PBE gives NbTaN₂ (#187) (remark: doubtful: it includes the strain energy of another functional's geometry) a ΔHf of -1.17 eV/atom. r2SCAN+D3(BJ) gives Ga2TeSe (P3m1) (remark: doubtful: it includes the strain energy of another functional's geometry) a ΔHf of -0.52 eV/atom. LDA predicts that a two-dimensional (2D) nanosheet of Bi₄S₃Te₃ (#12) (thickness 1 layer) has a ΔHf of -0.20 eV/atom. PBE+D3(BJ) gives Sn₂NbS₆ (#164) a ΔHf of -0.69 eV/atom. rSCAN gives gallium(III) antimonide (remark: doubtful: it includes the strain energy of another functional's geometry) a ΔHf of -0.24 eV/atom. As measured, it has a formation enthalpy of -41.8 kJ/mol (298 K). PBE+D3(BJ) gives AgCaP (#189) (remark: doubtful: it includes the strain energy of another functional's geometry) a ΔHf of -0.84 eV/atom. PBEsol predicts that ZnCo₅O₈ (#216) has a ΔHf of -1.21 eV/atom. LDA gives rock-salt YBi (Fm-3m) (remark: doubtful: it includes the strain energy of another functional's geometry) a ΔHf of -1.00 eV/atom. Experiment gives it a formation enthalpy of -44 kcal/mol (NaCl type). MACE-MPA-0 (machine-learned potential) gives Pt₃Pa (#194) a ΔHf of -1.05 eV/atom. PBE predicts that In₃ScLa₄O₁₂ (#2) (remark: doubtful: it includes the strain energy of another functional's geometry) has a ΔHf of -2.75 eV/atom. PBEsol gives ZrHfMg₂O₆ (#146) (remark: doubtful: it includes the strain energy of another functional's geometry) a ΔHf of -3.18 eV/atom. r2SCAN predicts that Cs₄Sb₃As₃ (#8) (remark: doubtful: it includes the strain energy of another functional's geometry) has a ΔHf of -0.54 eV/atom. LDA predicts that Pb5S4Se (I4/mmm) has a ΔHf of -0.60 eV/atom. PET-OMat-S (machine-learned potential) predicts that ZnIn2Te2Se2 (Fmm2) has a ΔHf of -0.49 eV/atom. MACE-MPA-0 (machine-learned potential) predicts that CdZn3O4 (R3m) has a ΔHf of -1.43 eV/atom. PET-OMat-S (machine-learned potential) predicts that Al₆As₂PSb₃ (#8) has a ΔHf of -0.29 eV/atom. r2SCAN+D3(BJ) predicts that CaAs₂O₆ (#162) has a ΔHf of -2.02 eV/atom. PET-OMat-S+D3(BJ) (machine-learned potential) gives Ga₃AlCd₂Se₈ (#5) a ΔHf of -0.64 eV/atom. SevenNet-0 (machine-learned potential) gives palladium(IV) fluoride (#109) a ΔHf of -1.11 eV/atom. PET-OMat-S (machine-learned potential) predicts that MnNbN (#109) (remark: doubtful: it relaxed to a cell whose proportions differ from the given one's by over 8%) has a ΔHf of -0.43 eV/atom. MACE-MPA-0 (machine-learned potential) gives H₂Zn₄AsPO₁₀ (#1) a ΔHf of -1.69 eV/atom. rev-vdW-DF2 gives AuTa₅S (#216) (remark: doubtful: it includes the strain energy of another functional's geometry) a ΔHf of -0.39 eV/atom. r2SCAN gives AlScN₂ (#12) (remark: doubtful: it includes the strain energy of another functional's geometry) a ΔHf of -1.72 eV/atom. PBE gives Sn₄Ge₈Se₃STe₈ (#156) a ΔHf of -0.20 eV/atom.